DFT results

crystal	space group	theory	result
AgIrO₄	P1̄	r2SCAN meta-GGA	occupation n_4d per Ag atom 9.4; E_F-referenced center of mass of the occupied Ag 4d partial DOS -3.20 eV; occupation n_5d per Ir atom 6.1; E_F-referenced center of mass of the occupied Ir 5d partial DOS -5.22 eV; occupation n_2p per O atom 4.8; E_F-referenced center of mass of the occupied O 2p partial DOS -4.08 eV
Ce2Sc2Si2C	I4/mmm	r2SCAN meta-GGA	resistivity–mean free path product along the worst axis 130 ×10⁻¹⁶ Ω m²; spin polarization of the current 15 %
PtCu2Au6	C2/m	r2SCAN meta-GGA	electronic density of states N(E_F) with SO coupling 0.33 per eV per atom
Rb₂NaAlAs₂	Ibam	r2SCAN+rVV10	splitting of the top two valence bands 0.19 eV
LiGeF₃	R3̄	r2SCAN+rVV10	splitting of the top two valence bands 2.14 eV
Rh₉Ir₂Cu	P4/mmm	r2SCAN meta-GGA	atomic volume 13.7 Å3/atom
KSrF₄	I4₁/amd	r2SCAN meta-GGA	DOS at the Fermi level 0.22 per eV per atom
TiPt₅Zn₄	P4/mmm	r2SCAN meta-GGA	resistivity–mean free path product along the worst axis 16.7 ×10⁻¹⁶ Ω m²